Computed values

Compound & Space group & Method & Remark & Result \\
\hline
tetragonal Ga2Ti6N & I4/mmm & r²SCAN & - & Bader volume averaged over Ti sites 12.5 Å3; Bader volume averaged over Ga sites 23.5 Å3; Bader volume averaged over N sites 11.5 Å3 \\
tetragonal AgPtScY & P4mm & r²SCAN & - & 450 nm reflectance 27 %; 550 nm reflectance 47 %; 633 nm reflectance 56 %; 650 nm reflectance 56 % \\
tetragonal ZnPd5As & P4/mmm & r²SCAN & - & G 57.2 GPa; Young modulus 154 GPa; Poisson's ratio 0.34; density 10.4 g/cm³; bulk modulus 164 GPa; universal anisotropy index (5G_V/GR + KV/KR − 6) 0.36 \\
monoclinic LiPrS2O8 & P21/c & r2SCAN shifted to the HSE06 gap & - & refractive index (589 nm, 24° from c) 1.63; refractive index n along [010] at λ = 589 nm 1.65; n(589 nm) at 39° from the a axis 1.66 \\
P4S5 & P21 & r2SCAN+rVV10 & - & me* (6° from c*) 1.0 mₑ; electron effective mass along b 1.0 mₑ; electron mass 6° off the a-axis 1.9 mₑ \\
LaRuSn3 & Pm-3n & r²SCAN & - & real part of the dielectric function at 633 nm 3.3; imaginary permittivity ε″ at 633 nm 27 \\
Y8AuTe4Se3 & R-3m & r2SCAN+rVV10 & - & orbital-resolved DOS at EF for Y 4d (eV⁻¹ per Y atom) 0.82; orbital-resolved DOS at EF for Au 5d (eV⁻¹ per Au atom) 0.062; orbital-resolved DOS at EF for Te 5s (eV⁻¹ per Te atom) 0.004; orbital-resolved DOS at EF for Te 5p (eV⁻¹ per Te atom) 0.13; orbital-resolved DOS at EF for Se 4p (eV⁻¹ per Se atom) 0.055 \\
trigonal Au2Sr6N3Cl & P-3m1 & r²SCAN & - & nearest-neighbour bond length d(Sr–N) 2.60 Å; nearest-neighbour bond length d(Sr–Cl) 3.13 Å; nearest-neighbour bond length d(Sr–Au) 3.26 Å \\
hexagonal Al3Ga6Co2Ba & P6/mmm & r²SCAN & - & volume-specific absorption cross-section σ_abs/V of a small sphere in H₂O (400–700 nm) 9.5 μm²/μm³; volume-specific absorption cross-section σ_abs/V of a small sphere in H₂O (700–1350 nm) 2.2 μm²/μm³ \\
monoclinic GdNaP4O12 & P21/c & r²SCAN & - & number of 5d electrons per gadolinium atom in filled states 1.1; centre of gravity of the occupied Gd 5d states with respect to the top of the valence band -3.42 eV; number of 4f electrons per gadolinium atom in filled states 7.0; centre of gravity of the occupied Gd 4f states with respect to the top of the valence band -1.94 eV; number of 3p electrons per phosphorus atom in filled states 1.1; centre of gravity of the occupied P 3p states with respect to the top of the valence band -5.52 eV \\
Y4Bi2AsSe & P2/m & r2SCAN+rVV10 & - & K0 71 GPa \\
orthorhombic PdTe2 & Pnma & r2SCAN+rVV10 & - & EFG tensor eigenvalue Vzz for Pd 1.04 ×10²¹ V/m²; electric field gradient asymmetry η at the palladium nucleus 0.81; unsigned quadrupole coupling constant (QCC) of Pd 16.6 MHz; frequency of the uppermost Pd NQR line 4.53 MHz \\
CsK2Tl3F6 & C2/m & r²SCAN & - & average net Bader charge per Cs atom 0.88 e; average net Bader charge per K atom 0.88 e; average net Bader charge per Tl atom 0.81 e; average net Bader charge per F atom -0.84 e \\
orthorhombic NiZr2 & Pnma & r²SCAN & - & 450 nm reflectance 52 %; 550 nm reflectance 48 %; 633 nm reflectance 53 %; 650 nm reflectance 53 % \\
orthorhombic PdSmSi & Pnma & r²SCAN & metallic, and in good metals electrons carry most of the heat & bulk/shear modulus ratio 2.08; longitudinal speed of sound 4.70 km/s; shear wave velocity 2.54 km/s; mean sound speed 2.84 km/s; characteristic Debye temperature Θ 313 K; κph,min 0.75 W/m·K \\
triclinic Au2Ag2Pt & P-1 & r²SCAN & - & volume 16.9 Å^3/atom \\
triclinic C9H12N2O7S & P-1 & r2SCAN+rVV10 & - & average net Bader charge per C atom 0.43 e; average net Bader charge per H atom 0.37 e; average net Bader charge per O atom -1.31 e; average net Bader charge per N atom -1.25 e; average net Bader charge per S atom 3.39 e \\
orthorhombic Ga2FeTeO8 & Cmmm & r2SCAN+U & - & average net Bader charge per Fe atom 2.01 e; average net Bader charge per Ga atom 2.07 e; average net Bader charge per Te atom 3.49 e; average net Bader charge per O atom -1.20 e \\
orthorhombic GaMgON & Pca21 & r²SCAN & - & 44 component of the elastic stiffness tensor in Voigt notation 63.3 GPa; 55 component of the elastic stiffness tensor in Voigt notation 77.2 GPa; 66 component of the elastic stiffness tensor in Voigt notation 66.7 GPa \\
Sr2YPt4Zn3 & P-4m2 & r²SCAN & - & plasma frequency 3.72 eV; root-mean-square Fermi velocity 4.65 ×10⁵ m/s; figure of merit ρ0λ 19.3 ×10⁻¹⁶ Ω m²; plasma frequency along the direction where it is lowest 3.44 eV; ħω_p (max) 3.86 eV; ρλ product along the best axis 18.7 ×10⁻¹⁶ Ω m² \\
TmTl3 & Pm-3m & r²SCAN & 4f levels left out & calculated VBM–CBM gap 0.00 eV \\
rhombohedral Ni3Na3IO8 & R-3m & r2SCAN+U & - & net spin moment 0.40 Bohr magnetons per atom \\
Rb2BaZn3F12 & R-3m & r²SCAN & - & EFG tensor eigenvalue Vzz for Rb -1.64 ×10²¹ V/m²; electric field gradient asymmetry η at the rubidium nucleus 0.00; unsigned quadrupole coupling constant (QCC) of Rb 5.29 MHz; frequency of the uppermost Rb NQR line 2.64 MHz; EFG tensor eigenvalue Vzz for Ba 6.86 ×10²¹ V/m²; electric field gradient asymmetry η at the barium nucleus 0.00 \\
tetragonal ZnNi4Ca2Ge3 & P-4m2 & r²SCAN & metallic, and in good metals electrons carry most of the heat & bulk/shear modulus ratio 3.11; longitudinal speed of sound 4.95 km/s; shear wave velocity 2.35 km/s; mean sound speed 2.64 km/s; characteristic Debye temperature Θ 312 K; κph,min 0.84 W/m·K \\